| crystal | symmetry | method | remark | result |
|---|---|---|---|---|
| Ta2W5Mo5 | C2/m | r2SCAN | - | energy above competing phases 6 meV/atom; cohesive energy 7.09 eV/atom; states at Fermi level 0.41 per eV per atom |
| Fe6AlGe | P4/mmm | r2SCAN | - | energy above competing phases 32 meV/atom; cohesive energy 4.53 eV/atom; states at Fermi level 0.55 per eV per atom |
| PdTl2As | R3m | r2SCAN+rVV10 | with spin-orbit coupling | energy above competing phases 78 meV/atom |
| KInTe2 | I4/mcm | r2SCAN+rVV10 | - | energy above competing phases -93 meV/atom |
| V2Cr2C3 | Cmcm | r2SCAN | - | energy above competing phases 94 meV/atom; cohesive energy 5.85 eV/atom; states at Fermi level 0.51 per eV per atom |
| Ni2HfSb | P6_3/mmc | r2SCAN | with spin-orbit coupling | energy above competing phases 54 meV/atom |
| PbZrO3 | Amm2 | r2SCAN+rVV10 | with spin-orbit coupling | energy above competing phases 52 meV/atom |
| CaZnBi2 | I4/mmm | r2SCAN+rVV10 | with spin-orbit coupling | energy above competing phases 57 meV/atom |